formula & symmetry & method & remark & highest zone-center phonon [cm⁻¹] \\
\hline
In4Se5S & Pm, no. 6 & r2SCAN & without LO-TO splitting & 335 \\